{"compound": "orthorhombic CaHfO3", "space_group": "Pnma", "method": "HSE06", "theoretical minimum direct band gap [eV]": 6.15, "bandgap calculated with spin–orbit coupling (SOC) [eV]": 6.09, "theoretical SOC-corrected minimum direct gap [eV]": 6.09}